Calculated properties

[OFR2] Zn3HgCsAs3 in Pmm2, No. 25: 589 nm reflectivity = 44.49 %, refractive index at a wavelength of 589 nm = 4.329, imaginary refractive index (589 nm) = 1.671, refractive index at a wavelength of 193 nm = 0.913, imaginary refractive index (193 nm) = 1.953